Simulation summary

With r²SCAN+rVV10, we obtain for RbAgMgI4 (I222) a formation energy from the elements of -1.1 eV atom⁻¹.
Calculations on CaFeO3 (Im-3) with DFT-r2SCAN yield a formation energy from the elements of -2.3 eV atom⁻¹.
With DFT-r2SCAN, we obtain for Ba2TaMoO6 (P4/mmm) a formation energy from the elements of -3.0 eV atom⁻¹.
With DFT-PBE, we obtain for HfNi3Sn2 (P-3m1) a formation energy from the elements of -0.3 eV atom⁻¹.